Calculated properties

Task: estimate the PBE0-D3(BJ) on r2SCAN+rVV10 geometries result for the reaction La-O + HBr → La-Br + H-O of one molecule with one La-O bond in La2O3 in the amorphous state (mean value for 3 representative bonds) (remark: the same calculation in r2SCAN+rVV10 missed its lab check on reaction energies; a learned potential made the glass; the search is unsure in glasses with a metal; at some sites the attacked bond doesn't fully break; at some sites it includes a lasting rearrangement of the glass).
Answer: reaction energy (from the free gas and the empty glass, negative if favourable) -1.47 eV